the reaction BH2N(C(CH3)(NCH3))(CH3)* → Me-amd* + BH2* on Co(0001), Me-amd: N,N'-dimethylacetamidinate; RPBE//rev-vdW-DF2; transition-state energy referenced to the vapor-phase reactant: 0.31 eV
CH3CH2OH* dissociation to CH2CH2OH* and H* on the Rh(111) surface with 1.9 preadsorbed EtCp ligands per nm², simulation cell of 1.57 nm² in the surface plane; RPBE//rev-vdW-DF2 (remark: any barrier to entering the layer is left out); transition-state energy referenced to the vapor-phase reactant: 0.92 eV
decomposition of SiBr3N(CH3)2* into SiBr2N(CH3)2* and Br* over the Mo/Si-terminated (110) facet of MoSi2 in its tetragonal phase; RPBE//rev-vdW-DF2 (remark: further bonds break past the saddle); transition-state energy referenced to the vapor-phase reactant: -0.19 eV
the reaction HCOOH* → HCOO* + H* on Mo(110) precovered with 7.1 CO per nm², 1.12 nm² cell; RPBE//rev-vdW-DF2 (remark: the layer rearranges into a higher form than its reference, and a lower one may exist; any barrier to entering the layer is left out); transition-state energy referenced to the vapor-phase reactant: 0.24 eV